Simulation summary

formula  space group  measured  theory  compression modulus [GPa]
Ra3MgAu5  Pmmn  -  r2SCAN  42
SrCa4O5  C2/m  -  r2SCAN  110
SmBr3  Cmcm  -  r²SCAN+rVV10  27
sodalite-type zinc monoxide  -  ZnO (hexagonal, P63mc): bulk modulus 143.5 GPa (single crystal, 293 K, Reuss value from single-crystal elastic constants)  r2SCAN  120